1. La2GaScO6 (P4/mmm), pressure: 20 GPa: DFT-LDA relative volume variation -8.114 %
2. Mn7HgO12 (R-3): r²SCAN magnetization M 1.4 μ_B/atom
3. SnSi4C2Ge3 (R3m): SevenNet-0 (machine-learned potential) (remark: doubtful: it includes the strain energy of another functional's geometry) formation enthalpy 0.3 eV/atom
4. BiNbAs2Cl2 (P-6m2): optB88-vdW volume 23 Å³ per atom